Simulation summary

* cubic cobalt disilicide (Fm-3m, no. 225), boron interstitial defect, most stable site, B takes a site of Co and pushes that atom out, B next to 8 Si, host Co displaced off the lattice sites: r2SCAN meta-GGA shortest B-Si interatomic distance 2.19 Å, off-centre distance of boron from the closest ideal cobalt site (vacated) 0.05 Å
* amorphous 2:3:1 indium-gallium-zinc oxide, O atom (bonded to 1 In and 2 Ga; 2.56 Å from the defect) at interstitial H (charge -1; as H on metal; nearest metals Ga at 1.9 Å, In at 1.9 Å, Ga at 3.0 Å, Ga at 3.2 Å and Ga at 3.3 Å): r2SCAN meta-GGA (remark: such values missed their lab check; a learned potential made the glass; usually not the lowest form at this charge) C_Q(¹⁷O) 4.97 MHz, EFG asymmetry parameter η 0.07
* Ge(100)-(2×1):F with one F per dimer atom, etch step (*Ge)2GeF2 + H2O(g) → (*Ge)GeF2(OH) + *GeH (H2O breaking the Ge-Ge back bond; once the site has reacted with 1 F2), 1.28 nm² cell: RPBE//r2SCAN+rVV10 (remark: r2SCAN+rVV10 missed its lab check on barriers) ΔE‡ relative to the adsorbed reactants 1.32 eV, saddle-point energy relative to the separated-reactant asymptote 1.17 eV, reverse activation barrier 0.58 eV
* gaseous SeMe(NHtBu), name: (tert-butylamido)(methyl)selenium: r2SCAN-D4//ωB97X-D3(BJ) (remark: not checked against measurements) vertical ionization energy 8.01 eV